Simulation summary

InGa3Sb3As (R3m) by HSE06 => calculated bandgap 0.5 eV
ordered LiCdP0.5Sb0.5 (R3m) by BEEF-vdW => calculated bandgap 0.0 eV
C10H6Cl2N2S2 (P-1), at 2 GPa by DD-RSH-CAM => calculated bandgap 4.3 eV
ordered Sc0.6Al0.4N (I-4m2), on the lattice of Sc3Ga2N5 by HSE06 => calculated bandgap 3.2 eV
ordered PbSe0.8Te0.2 (P3m1), on the lattice of Hg5Se4Te by PBEsol => calculated bandgap 0.0 eV
C17H15NO4 (P1) by HSE06+D3(BJ) => calculated bandgap 3.5 eV
ordered Ga0.25Sc0.25Al0.5N (I-4m2) by M11 => calculated bandgap 8.1 eV
Cu3Ni4Co (P2/m), +2% biaxial strain in the (001) plane by HSE06 => calculated bandgap 0.0 eV
tetragonal β-bismuth oxide by HSEsol => calculated bandgap 2.7 eV; vs measured: band gap = 2.58 eV (β, tetragonal)
2H delafossite copper aluminum oxide, +4.5% shear strain between [1-100] and [0001] by HSE06 => calculated bandgap 3.5 eV
ordered In0.625Ga0.375Se0.875S0.125 (P3m1), +0.8% biaxial strain in the (0001) plane by GW (G₀W₀@PBEsol) => calculated bandgap 1.1 eV
ZnIr3V2 (P4/mmm), at 3 GPa by LDA => calculated bandgap 0.0 eV
K2NaGeOF5 (I4mm), +2.25% biaxial strain in the (110) plane by r2SCAN => calculated bandgap 4.1 eV
IrCs2Cl2Br4 (I4/mmm) by HSE06 (remark: doubtful) => calculated bandgap 0.9 eV
V2Zr2C3 (R3m), on the lattice of Ta2V2C3 by r2SCAN => calculated bandgap 0.0 eV
ordered BiSbS0.5Te2.5 (P2/m), +0.5% biaxial strain in the (001) plane by HSE06+D3 => calculated bandgap 0.4 eV
F (Cmce) by B3LYP => calculated bandgap 6.6 eV
Pb2La5O12 (C2/m) by HSE06 => calculated bandgap 0.0 eV
C8H28F10N4O2Ti2 (P21/c) by LC-ωPBE (remark: not the ground state) => calculated bandgap 7.5 eV
Sn5TeSe4 (C2/m), at 3 GPa by LDA => calculated bandgap 0.0 eV; vs measured: SnSe0.8Te0.2 (alloy, Pnma) at ambient pressure: optical gap = 0.6 eV (298 K, Te content approximately 20%, near solubility limit)
Au2LaSbAs (P4/nmm) by r2SCAN+SOC => calculated bandgap 0.0 eV
C2H3N (acetonitrile) (P21/c), at 1.5 GPa by HSE06+D3(BJ) => calculated bandgap 8.1 eV
C4H5NO3 (P212121), at 4 GPa by r2SCANh => calculated bandgap 5.4 eV
In4Pt3IrSr2 (P-4m2) by r2SCAN => calculated bandgap 0.0 eV
CrSbF6 (R-3), on the lattice of MoSbF6 by HSE03 => calculated bandgap 3.9 eV
CdCu2SiSe3Te (Cm), at 0.5 GPa by HSE06 => calculated bandgap 1.4 eV
CsNaInBi (R3m) by HLE17 => calculated bandgap 0.8 eV
Ag3Ga (P63/mmc) by WC => calculated bandgap 0.0 eV
ordered Sr0.5Ca0.5Se2 (Imma) by HSE06 => calculated bandgap 0.0 eV
ordered Mg0.2Zn0.8S0.8Te0.2 (Imm2) by HSE06 => calculated bandgap 1.8 eV
Se2I (C2/m) by HSE06+D3(BJ) => calculated bandgap 1.0 eV
GaCoFe (P63/mmc) by HSE06 => calculated bandgap 0.0 eV